At the r2SCAN+D3(BJ)-ATM level, Pt2Pd3Cu (space group P4/mmm) shows a D(E) averaged from about 0.2 eV below to about 0.2 eV above E_F of 1.416 states/eV per atom.
At the r²SCAN level, Y2Si2S7 (space group C2/m) shows a theoretical density of 2.832 g/cm^3, a mean NN distance of 2.221 Å, a lattice parameter a of 8.697 Å, a b of 10.79 Å, a unit-cell edge length c of 5.851 Å and a conventional-cell β of 101.8 degrees.